Computed values

When AlAs₂In₃P₂ [Fmm2] is calculated with PBE+D4 (remark: doubtful: it includes the strain energy of another functional's geometry), the excess enthalpy over a mechanical mixture of P4̄m2 In₂PAs and P4̄m2 Al₂PAs is 2.250 meV/atom. When a (111) film of In₃Sc (about 13 Å thick, with magnesium in place of the outermost indium) is calculated with DFT (PBEsol), the electronic DOS in a window of about ±0.2 eV centered on the Fermi energy is 0.809 states/eV per atom. We ran DFT (PBE) on CdIn₄MgO₈ [F4̄3m] and found that its formation energy is -1.61 eV per atom. We ran DFT (PBEsol) on AgAl₅(100) [C2/m] (t_film = 21.2 Å) (remark: doubtful: it includes the strain energy of another functional's geometry) and found that its surface energy σ is 0.99 J m-2.